Q: What does MVS give for orthorhombic MgHg2Zn2S5 in Imm2?
A: The electron effective mass m* is 0.22 m0.

Task: estimate the HSE06 result for monoclinic ordered InP0.5Sb0.5 in Cm.
Answer: electron effective mass m* 0.04 m0

Task: estimate the MS-PBEl result for rhombohedral AuAlS2 in R-3m.
Answer: electron effective mass m* 0.32 m0

Q: What does PBEsol give for trigonal Rb2YScS4 in P-3m1?
A: The electron effective mass m* is 0.66 m0.

Q: What does PBEsol+D3(BJ) give for rhombohedral Zn3InAlSe6 in R3?
A: The electron effective mass m* is 0.13 m0.

Q: What does HSEsol give for orthorhombic Ag2GeTe2Se in Cmc21?
A: The electron effective mass m* is 0.09 m0.

Q: What does TASK give for monoclinic Sn3S2Se4 in Cm (remark: doubtful)?
A: The electron effective mass m* is 0.40 m0.

Q: What does MN15-L give for tetragonal ordered Mg0.8Cd0.2S in I-4m2?
A: The electron effective mass m* is 0.31 m0.

Task: estimate the HSE06 result for tetragonal Ag2GaBSe4 in I-4.
Answer: electron effective mass m* 0.14 m0

Q: What does r2SCAN give for Ga2AlB2P5 in R3m?
A: The electron effective mass m* is 0.41 m0.

Q: What does PBEsol give for tetragonal KRb3Sr4Bi4 in I4mm?
A: The electron effective mass m* is 0.15 m0.

Q: What does SCAN+rVV10 give for tetragonal CsLiOsO4 in I-4 (remark: doubtful)?
A: The electron effective mass m* is 9.30 m0.

Q: What does r2SCAN give for CsHgBiBr3Cl3 in P1?
A: The electron effective mass m* is 1.09 m0.

Q: What does MVS give for SrBaO4 in C2/m?
A: The electron effective mass m* is 0.58 m0.

Task: estimate the PBEsol result for rhombohedral Sr2AuN in R3m (remark: doubtful).
Answer: electron effective mass m* 0.21 m0

Task: estimate the LDA result for Cd2GeO4 in C2/m.
Answer: electron effective mass m* 0.18 m0
In experiments on Cd2GeO4 (amorphous), the electron mass is 0.33 m_e.